## α-cristobalite SiO2(101) with 4.9 single silanols per nm², Mg atom (in C7H9MgO3; bonded to C, and to 3 O of the surface) of the adsorbed product of the step O-Mg(EtCp)* + O3 → O-Mg(EtCpO3)* (earlier: Mg(EtCp)2 binds at O-H and loses EtCp as EtCpH), coverage 0.61 per nm²
r2SCAN ΔSCF on r2SCAN+rVV10 geometries results
remark: not checked against measurements; the product may have lower forms
core-level Mg 2p3/2 binding-energy shift (relative to Mg bonded to 10 C in gaseous Mg(EtCp)2): -0.26 eV
initial-state part of the Mg 2p3/2 shift (relative to Mg bonded to 10 C in gaseous Mg(EtCp)2): 0.09 eV
final-state (screening) part of the Mg 2p3/2 shift (relative to Mg bonded to 10 C in gaseous Mg(EtCp)2): -0.35 eV

## adsorbate-free Ir (111) facet, Mg atom (in C5H5Mg; bonded to 5 C, and to 3 Ir of the surface) of reacted MgCp2 (split into C5H5Mg (on Ir) and C5H5 (on Ir)), surface coverage 0.98 nm⁻²
r2SCAN ΔSCF on r2SCAN+rVV10 geometries results
remark: not checked against measurements; other products may be lower
core-level Mg 2p3/2 binding-energy shift (relative to Mg bonded to 10 C in gaseous MgCp2, after adding the adsorbate-free surface's work function): -1.55 eV
initial-state part of the Mg 2p3/2 shift (relative to Mg bonded to 10 C in gaseous MgCp2, after adding the adsorbate-free surface's work function): 0.91 eV
final-state (screening) part of the Mg 2p3/2 shift (relative to Mg bonded to 10 C in gaseous MgCp2, after adding the adsorbate-free surface's work function): -2.46 eV